DFT results

Compound, System, Theory, Remark, Result
"adsorbed CF2 on TMS-capped α-cristobalite SiO2(101), 2.4 O-TMS/nm² and 2.4 OH/nm²", "molecular adsorbate, areal density 0.61 nm⁻²", ωB97M-V//r2SCAN+rVV10, "not checked against measurements; one of several forms of this termination; at best metastable, as a reacted form is lower in r2SCAN+rVV10", "E_slab+ads − E_slab − E_ads,free -0.38 eV"
Langmuir–Hinshelwood reaction between C6H6* and O* giving cyclo[CCHCHCHCHCH]* and OH* on Rh(211), -, harmonic transition-state theory on r2SCAN+rVV10//rev-vdW-DF2, the same calculation in rev-vdW-DF2 missed its lab check on barriers; the slab's lower magnetic state isn't used, log10 of the forward rate constant in site⁻¹ s⁻¹ at 200 °C and unit coverages 1.1; log10 of the forward rate constant in site⁻¹ s⁻¹ at 300 °C and unit coverages 3.2; log10 of the forward rate constant in site⁻¹ s⁻¹ at 400 °C and unit coverages 4.7; log10 of the reverse reaction rate per site in s⁻¹ at unit coverages and 300 °C 1.7
Ga–P bond oxidation in GaCl2(H2O)-PH2 (GaP cluster model) by aqueous H2O2, "explicit solvation by 3 extra waters, 1 molar etchant, oxidation in more than one elementary step", ωB97M-V/C-PCM//B3LYP-D4, "this method missed its lab check; the change with temperature is unreliable; B3LYP-D4 and ωB97M-V disagree, so the saddle may be misplaced; probably too high, as this functional overestimates saddles with a long O-O bond; the metal has fewer neighbors than in many solids, so may react far more easily than its film; the metal may hold too few waters; ωB97M-V's barriers on metals are below measured ones", log10 of the per-bond transition state theory rate in s⁻¹ at 80 °C in 1 M etchant -3.4
(100) facet of HfF4, "reaction HfH2* + 2 F* → Hf vacancy + HfH2F2(g) at a top Hf atom (originally bonded to 6 F), simulation cell with a 1.52 nm² cross-section parallel to the surface", rev-vdW-DF2//r2SCAN+rVV10, not checked against measurements, E_des of the etch product 2.82 eV